DFT results

- amorphous InGaZnO4 quenched at 270 K/ps, In atom (neighbours O at 2.06, 2.11, 2.11, 2.17 and 2.20 Å; H at 2.06 Å; nearest metal Zn at 3.17 Å; 2.06 Å from the defect) at interstitial H (charge 0; as H on metal; nearest metals Zn at 1.7 Å, In at 2.1 Å, Ga at 2.7 Å, Zn at 2.8 Å and Ga at 3.0 Å): LAK on r2SCAN geometries (remark: a learned potential made the glass; the structure isn't a minimum in HSE06; the isotropic part lacks core polarization; this form is never the stable one in HSE06) isotropic hyperfine interaction with the indium-115 nucleus -212 MHz, smallest-magnitude principal value of the ¹¹⁵In hyperfine tensor -188 MHz, ¹¹⁵In A-tensor principal value (middle by absolute value) -221 MHz, ¹¹⁵In HFCC (largest-magnitude principal component) -228 MHz